DFT results

| formula | symmetry | system | method | remark | result |
|---|---|---|---|---|---|
| Ti3InO | Cmcm | neutral Ti vacancy (15-fold site), 30-atom cell, from the pure elements | DFT-HSE06 | doubtful: it includes the strain energy of another functional's geometry | formation energy E<sub>f</sub> 2.0 eV |
| Zr<sub>6</sub>RuIn | R-3 | neutral In vacancy (V<sub>In</sub>), vs. pure elements, 32 atoms/cell | DFT-r2SCAN | - | formation energy E<sub>f</sub> 3.6 eV |
| Sr<sub>3</sub>Mn<sub>2</sub>FeO<sub>9</sub> | P3m1 | Na substituting for Sr (Na<sub>Sr</sub>) (site 2 of 3), 1 of 9 replaced | r²SCAN-L | - | DOS near E<sub>F</sub> (about ±0.4 eV) 0.208 states/eV per atom; spin polarization near the Fermi level 32.81 %; M<sub>tot</sub> per cell 11 μ_B; largest local magnetic moment (spin contribution) 2.844 μ_B |
| orthorhombic europium diiodide | Pbca | Se substituting for I (Se<sub>I</sub>) (3-fold site), 1 of 16 replaced | DFT-PBEsol | - | substitutional energy 0.5 eV |
| Sc<sub>2</sub>SiTe | R-3m | - | DFT (LDA) | - | DOS near E<sub>F</sub> (about ±0.4 eV) 0.269 states/eV per atom |
| Ti<sub>3</sub>CAs | Cmcm | - | mBEEF | doubtful: it includes the strain energy of another functional's geometry | formation energy -1.0 eV per atom |
| Ni2GaSi | P4/mmm | Pd substituting for Ni, 1 in 16 | DFT-r2SCAN | - | DOS near E<sub>F</sub> (about ±0.4 eV) 0.250 states/eV per atom |
| W5Mo4 | - | (100) film, about 9 Å thick | HSEsol+SOC | - | DOS near E<sub>F</sub> (about ±0.2 eV) 0.795 states/eV per atom |